Computed values

Q: What does PBE0 give for ScGe2SbS5 [P3m1, no. 156]?
A: The theoretical band-gap energy is 1.74 eV.

Task: estimate the DFT (PBEsol) result for Ta2RuFe [P4/mmm, no. 123] (at the lattice parameters of V2RuFe).
Answer: average distance from each atom to its closest neighbor 2.507 angstrom and mean distance between the tantalum site and the 14 closest atoms 2.695 angstrom

Q: What does GLLB-SC give for B3 aluminum phosphide (biaxially strained by +1.6% in the (110) plane, cell otherwise fixed)?
A: The directionally averaged hole effective mass (harmonic mean) is 0.385 m_e.

Q: What does PET-OMAD-S (machine-learned potential) give for Na4AsBr [I4/mmm, no. 139]?
A: The cell volume per atom is 28.2 Å³ per atom.

Q: What does LAK give for Ba2Hf2N3Cl3 [P-4m2, no. 115]?
A: The average electron effective mass is 0.48 m_e.

Task: estimate the PET-OMat-S (machine-learned potential) result for ScGa3C [Pm-3m] (remark: without LO-TO splitting).
Answer: highest-frequency Γ mode without LO–TO splitting 284 cm⁻¹

Q: What does DFT (PBE) give for YGa2N3 [P-3m1, no. 164]?
A: The average electron effective mass is 0.28 m_e.

Task: estimate the PET-OMat-S (machine-learned potential) result for ordered HgS0.25Se0.75 [P3m1, no. 156] (at the lattice parameters of Cd4SSe3).
Answer: minimum optical phonon frequency ω_min at the Γ point (imaginary modes negative) 19.60 cm⁻¹